First-principles data

When rhombohedral ordered In₀.₂₅Ga₀.₇₅As (space group R3m) (in the InGa₃P₄ lattice) is calculated with LDA, the calculated band-gap energy is 0.18 eV. Experiment gives In0.25Ga0.75As (alloy, F-43m) a band gap of 1.18 eV (film, strained on GaAs, optical measurement).
We ran PBEsol on Mn2NiZn (space group P4/mmm) and found that its average volume per atom is 12.3 Å³/atom.
When trigonal SnZr₂Ba₃O₉ (space group P3̄m1) is calculated with SevenNet-l3i5 (machine-learned potential), the average volume per atom is 15.1 Å³/atom.
We ran PBE on trigonal ordered InP₀.₂₅As₀.₂₅Sb₀.₅ (space group P3m1) (biaxial ε∥ = -2.25%, (0001) plane) and found that its average volume per atom is 31.4 Å³/atom.
We ran r²SCAN+D3(BJ)-ATM on trigonal SnWS₃Se (space group P3m1) (remark: doubtful: so small a gap may close between the k-points) and found that its calculated band-gap energy is 0.02 eV.
When cubic CdY (space group Pm3̄m) (in the TmCd lattice) is calculated with LDA, the near-Fermi-level density of states (DOS, window half-width ≈ 0.2 eV) is 1.222 states/eV per atom and the average electron speed at the Fermi level is 2.753 10⁵ m/s.
When monoclinic CSi₁₁ (space group C2) is calculated with PBE, the hole effective mass (harmonic mean over directions) is 0.248 m0.
We ran rVV10 on Sc2InN3 (space group Immm) (remark: doubtful: it includes the strain energy of another functional's geometry) and found that its E_f is -1.24 eV/atom.